Simulation summary

HfCo2In (space group Fm-3m) by HSE06 → magnetization M 0.78 Bohr magnetons per atom
NiGe2 (space group Fm-3m), on the lattice of NiSi2 by PBEsol → magnetization M 0.00 Bohr magnetons per atom
NiO (space group P3m1) by BEEF-vdW → magnetization M 0.99 Bohr magnetons per atom
Ta5Fe (space group P4/mmm), (100) plane strained biaxially by +2.4%, remaining dimensions unchanged by HSE06 → magnetization M 0.14 Bohr magnetons per atom